Simulation summary

1. Ga₃AlTeS₂Se [No. 8]: DFT-LDA (remark: doubtful: it includes the strain energy of another functional's geometry) energy of mixing from AlGa3Te3Se and AlGa3S3Se in the P3m1 structure 17.53 meV/atom